Calculated properties

formula & theory & shortest interatomic distance across the interface [Å] & interface dipole potential step ΔV [eV] \\
\hline
Ag(100) [Fm-3m] on Ge(100) [Fd-3m] & r2SCAN+rVV10 & 2.66 & -0.271 \\
RuAl(100) [Pm-3m] on ThOS(001) [P4/nmm] & r2SCAN+rVV10 & 2.18 & -0.583 \\
Pbam Ru5Si3(110) on P-3m1 Mg3Sb2(0001) & r2SCAN+rVV10 & 2.56 & 1.55 \\
Ti5Si3(10-10) [P6_3/mcm] on In2O3(110) [Ia-3] & r2SCAN+rVV10 & 1.94 & -0.0584 \\
Fm-3m Ag(100) on P4mm PbTiO3(100) & r2SCAN+rVV10 & 2.42 & 0.638 \\
LaMg3(111) [Fm-3m] on AlF3(0001) [R-3c] & r2SCAN+rVV10 & 1.96 & -2.46 \\
Im-3m W(110) on P42/nmc ZrO2(001), fit 3 & r2SCAN+rVV10 & 2.04 & 0.381 \\
Cmcm HfGe2(010) on R-3c InF3(10-14), fit 2 & r2SCAN+rVV10 & 1.94 & -1.11 \\